- NaAgSn2F10·2H2O (space group C2/m): r2SCAN cell volume per atom 16.5 A^3/atom
- Mg2 Si4 W3 (space group P2$_1$/c, #14): r2SCAN ρ 8.56 g/cc, crystal binding energy relative to isolated atoms 5.24 eV atom⁻¹, electronic density of states at the Fermi level N(E$_F$) 0.17 per eV per atom
- (11$\bar{2}$4) Ge1 La1 Li1 surface (space group P6$_3$mc, #186): r2SCAN surface energy per unit area 0.99 J m-2
- Cu1 Hf1 O3 (space group P$\bar{1}$, #2): r2SCAN cell volume per atom 11.0 A^3/atom